Computed values

TASK run on triclinic ZnAlGaSe₂STe [P1, No. 1] finished: directionally averaged hole effective mass (harmonic mean) = 0.412 m0
PBEsol run on monoclinic Cs₂PuBr₅Cl [Cm, No. 8] finished: magnetic moment per atom = 0.44 μB/atom
r2SCAN run on rhombohedral InAl₃PSb₃ [R3m, No. 160] (remark: without LO-TO splitting) finished: ω_max(Γ) = 358 1/cm
HSE06 run on tetragonal Ti₄ZrN₄ [I4/m, No. 87], under biaxial strain of -1.5% in the (001) plane finished: calculated electronic band gap = 0.00 eV
r2SCAN run on orthorhombic YSc₂GaN₄ [Cmmm, No. 65], under biaxial strain of -1.6% in the (001) plane finished: a-axis lattice constant = 6.236 angstrom, unit-cell parameter b = 9.130 angstrom, lattice constant c = 3.236 angstrom, mass density = 5.490 g/cm3, average nearest-neighbor distance ⟨dNN⟩ = 2.227 angstrom, d_min(Ga–first shell) = 2.170 angstrom
r2SCAN run on MgFe2O3 [C2/m], at 4.5 GPa (remark: not the ground state) finished: distance from Fe to its farthest first-shell neighbor = 2.143 angstrom, relative volume variation = -2.438 %
PBEsol run on TaTi3CN3 [P4mm] finished: ρ(300 K) = 21.1 μΩ·cm
sX-LDA run on Ag2InBS4 [I-4] finished: calculated lowest direct bandgap = 2.179 eV
rVV10 run on triclinic Hg₃As₂Cl₂ [P1̄, No. 2] finished: formation enthalpy = -0.33 eV/atom
PET-OMat-S (machine-learned potential) run on tetragonal Ti₅MoAu₂ [P4̄m2, No. 115] finished: c44 = 57.09 GPa, Poisson's ratio (Hill) = 0.302, polycrystalline longitudinal elastic wave velocity vl = 5.125 km/s, polycrystalline transverse sound velocity = 2.728 km/s, θD^el = 356.7 K
r2SCAN run on trigonal Al₂NP [P3m1, No. 156] (remark: without LO-TO splitting) finished: ω_max(Γ) = 753 1/cm
PET-OMAD-S (machine-learned potential) run on Cu3Au-type TiZn₃ finished: formation enthalpy = -0.22 eV/atom
HSE06 run on NbCo2Cu [Fm-3m], -1.5% biaxial strain in the (001) plane finished: density of states within about 0.2 eV of the Fermi energy = 0.186 states/eV per atom, average vF = 3.954 10⁵ m/s, E_strained − E_unstrained = 3.574 meV per atom, average in-plane stress (tensile positive) = -2.670 GPa
r2SCAN run on MoIr5 [Cmmm], at 8 GPa finished: a-axis lattice constant = 3.833 angstrom, unit-cell parameter b = 11.45 angstrom, lattice constant c = 3.846 angstrom, mass density = 20.79 g/cm3, average nearest-neighbor distance ⟨dNN⟩ = 2.673 angstrom, d_min(Ir–first shell) = 2.659 angstrom
PET-MAD-S 1.6 (machine-learned potential) run on cubic TiTaNbIr [F4̄3m, No. 216] finished: Hill-averaged shear modulus GH = 66.55 GPa, isotropic Young's modulus in the Voigt–Reuss–Hill (VRH) scheme = 176.9 GPa, c11 = 273.7 GPa, c12 = 121.8 GPa, c44 = 60.91 GPa, Poisson's ratio (Hill) = 0.329
r2SCAN run on hexagonal Pd₂AuZn₆ [P6̄2m, No. 189] finished: density of states within about 0.2 eV of the Fermi energy = 0.281 states/eV per atom
PBEsol run on orthorhombic HfZr₃O₈ [C222, No. 21] (remark: doubtful) finished: directionally averaged hole effective mass (harmonic mean) = 1.151 m0
PET-OMat-S (machine-learned potential) run on Fe5Al4Si [P4/mmm], +1.5% biaxial strain in the (110) plane finished: E_strained − E_unstrained = 5.527 meV per atom, average in-plane stress (tensile positive) = 4.898 GPa
vdW-DF-cx run on cubic Y₂AgSn [Fm3̄m, No. 225] finished: density of states within about 0.2 eV of the Fermi energy = 0.933 states/eV per atom, average vF = 2.363 10⁵ m/s, Hill-averaged shear modulus GH = 27.94 GPa, isotropic Young's modulus in the Voigt–Reuss–Hill (VRH) scheme = 74.52 GPa, c11 = 94.41 GPa, c12 = 64.69 GPa
PBEsol run on tetragonal Zr₄MoAl₃ [I4/mmm, No. 139] (remark: doubtful: it relaxed to a cell whose proportions differ from the given one's by over 8%) finished: density of states within about 0.2 eV of the Fermi energy = 0.557 states/eV per atom, Hill-averaged shear modulus GH = 44.33 GPa, isotropic Young's modulus in the Voigt–Reuss–Hill (VRH) scheme = 118.6 GPa, c11 = 179.6 GPa, c12 = 68.19 GPa, c13 = 116.6 GPa
SevenNet-l3i5 (machine-learned potential) run on trigonal BeZn₂S₃ [P3m1, No. 156] finished: bulk modulus B0 = 78 GPa
HSE06 run on Ba3Sb2O8 [R-3m], -2.4% biaxial strain in the (0001) plane finished: strain perpendicular to the (0001) plane = 1.587 %
HSE06 run on tetragonal Li₃Ag₃In₂Al₄Se₁₂ [I4̄, No. 82] finished: mass density = 4.504 g/cm3, average nearest-neighbor distance ⟨dNN⟩ = 2.468 angstrom, a-axis lattice constant = 5.983 angstrom, lattice constant c = 33.56 angstrom, average distance from Ag to its 4 nearest neighbors = 2.674 angstrom, average distance from Li to its 4 nearest neighbors = 2.558 angstrom
PBEsol run on orthorhombic TaW₃Ru₂ [Cmm2, No. 35] finished: atomic volume = 15.3 Å³ per atom
PBEsol run on tetragonal W₂TaMo₃ [P4mm, No. 99] finished: ρ(300 K) = 4.9 μΩ·cm
r2SCAN run on monoclinic La₂CrMoO₈ [C2, No. 5], uniaxial strain ∥ [001]: +2% finished: lowest optical phonon frequency at Γ (imaginary shown as negative) = 78.88 1/cm
PBEsol run on rhombohedral Sn₄SSe₃ [R3̄m, No. 166] (remark: without LO-TO splitting) finished: ω_max(Γ) = 200 1/cm
r2SCAN run on tetragonal Co₄NiPtGa₆ [I4/mmm, No. 139] (remark: without LO-TO splitting) finished: ω_max(Γ) = 287 1/cm
HSE06 run on trigonal ScInN₂ [P3̄m1, No. 164] finished: calculated lowest direct bandgap = 2.262 eV
PBEsol run on rhombohedral Nb₂TaMo₄ [R3m, No. 160] (remark: without LO-TO splitting) finished: ω_max(Γ) = 247 1/cm
CAM-B3LYP run on theta-Al₂O₃ finished: calculated electronic band gap = 10.02 eV [measured: band gap = 7.4 eV (θ)]
v2-sregTM run on rhombohedral Mg₂STe [R3m, No. 160] finished: calculated electronic band gap = 1.79 eV